When trigonal TaMo2N3 (No. 164) (external pressure of 1.5 GPa) is calculated with DFT-PBEsol, the length of lattice vector a is 2.862 Å, the unit-cell parameter c is 8.463 Å, the D_calc is 11.48 g/cm3, the mean nearest-neighbour distance is 2.165 Å and the mean Ta-site bond distance (CN = 6) is 2.182 Å.
When trigonal GST-147 is calculated with rVV10, the length of lattice vector a is 4.378 Å, the unit-cell parameter c is 23.94 Å, the D_calc is 6.071 g/cm3, the mean nearest-neighbour distance is 3.073 Å, the shortest Ge–neighbor distance in the first coordination shell is 3.056 Å and the maximum first-shell Ge–neighbour separation r_max is 3.056 Å. Measurements on it find a = 4.21, c = 23.65 Å (hexagonal) and a density of 6.503 g/cm³ (trigonal, calculated from lattice parameters).
We ran PBE+D3(BJ) on orthorhombic ReMo3S8 (No. 25) (uniaxial [001] strain of -0.5%) and found that its length of lattice vector a is 3.138 Å, its unit cell dimension b is 12.05 Å, its unit-cell parameter c is 5.425 Å, its D_calc is 5.913 g/cm3, its mean nearest-neighbour distance is 2.391 Å and its shortest Mo–neighbor distance in the first coordination shell is 2.396 Å.
We ran DFT-PBEsol on orthorhombic OsTl2Cl3Br3 (No. 42) (biaxial ε∥ = +2.4%, (001) plane) and found that its length of lattice vector a is 9.837 Å, its unit cell dimension b is 10.30 Å, its unit-cell parameter c is 9.654 Å, its D_calc is 6.420 g/cm3, its mean nearest-neighbour distance is 2.614 Å and its shortest Os–neighbor distance in the first coordination shell is 2.313 Å.
We ran DFT-PBEsol on Ga2PAs (P3m1) and found that its length of lattice vector a is 3.909 Å, its unit-cell parameter c is 6.447 Å, its D_calc is 4.776 g/cm3, its mean nearest-neighbour distance is 2.382 Å, its shortest Ga–neighbor distance in the first coordination shell is 2.364 Å and its maximum first-shell Ga–neighbour separation r_max is 2.455 Å.
When a free-standing 2D crystal of phosphorus is calculated with DFT-PBEsol, the length of lattice vector a is 3.284 Å, the unit cell dimension b is 4.430 Å, the mean nearest-neighbour distance is 2.214 Å and the geometric thickness (center to center of the outermost atoms) is 2.116 Å.
We ran DFT-PBEsol on Sr4HgCdGe2 (R-3m) (at 1 GPa) and found that its length of lattice vector a is 5.415 Å, its unit-cell parameter c is 26.54 Å, its D_calc is 5.979 g/cm3, its mean nearest-neighbour distance is 3.305 Å, its shortest Hg–neighbor distance in the first coordination shell is 3.298 Å and its maximum first-shell Hg–neighbour separation r_max is 3.309 Å.
When CuGaSTe (R3m) (+2% uniaxial strain along [0001]) is calculated with DFT-PBEsol, the length of lattice vector a is 3.954 Å, the unit-cell parameter c is 19.98 Å, the D_calc is 5.395 g/cm3, the mean nearest-neighbour distance is 2.351 Å, the maximum first-shell S–neighbour separation r_max is 2.311 Å and the avg. transverse strain εT is -0.381 %.
We ran DFT-PBE on Ti2Ni2AlP (R3m) and found that its length of lattice vector a is 3.961 Å, its unit-cell parameter c is 19.51 Å, its D_calc is 5.096 g/cm3 and its mean nearest-neighbour distance is 2.392 Å.
We ran DFT-PBE on GaAlAsSb (P3m1) (-0.5% biaxial strain in the (0001) plane) and found that its length of lattice vector a is 4.211 Å, its unit-cell parameter c is 6.980 Å, its D_calc is 4.544 g/cm3, its mean nearest-neighbour distance is 2.544 Å, its shortest Sb–neighbor distance in the first coordination shell is 2.632 Å and its maximum first-shell Sb–neighbour separation r_max is 2.689 Å.
We ran DFT-PBEsol on Hf2TaC2N (P-3m1) and found that its length of lattice vector a is 3.198 Å, its unit-cell parameter c is 7.787 Å, its D_calc is 13.87 g/cm3 and its mean nearest-neighbour distance is 2.248 Å.
We ran DFT (r2SCAN) on hexagonal PtCr3 (No. 194) and found that its length of lattice vector a is 5.371 Å, its unit-cell parameter c is 4.017 Å, its D_calc is 11.62 g/cm3, its mean nearest-neighbour distance is 2.455 Å and its minimum nearest-neighbour distance for Pt is 2.644 Å.